PBEsol predicts that Ge diffusion along the coincidence interface of Cu(111) with Ta-terminated WC-type TaN(0001) (matched at 4:3 surface cells, rotated by 30°, TaN strained by -0.6% and -0.6%) (remark: the same calculation in r2SCAN missed its lab check; an idealized interface; may depend on the cell's width) has a migration activation energy E_m of interstitial(cy) Ge parallel to [-101] of 0.28 eV and a migration activation energy E_m of interstitial(cy) Ge parallel to [1-21] of 0.28 eV.